Formula, Space group, System, Functional, Remark, Maximum zone-center phonon frequency (no LO-TO splitting) [cm⁻¹]
K2TeBr4I2, I4/m, +3% equibiaxial strain in (001), r2SCAN, without LO-TO splitting, 175
V6MoRh, Cmmm, -, SevenNet-l3i5 (machine-learned potential), without LO-TO splitting, 241
GaAlNP, Pmc21, -, PBEsol, without LO-TO splitting, 696
Hf2TiZr6Ag3, Cmmm, +1.5% biaxial strain in the (001) plane, r2SCAN, without LO-TO splitting, 207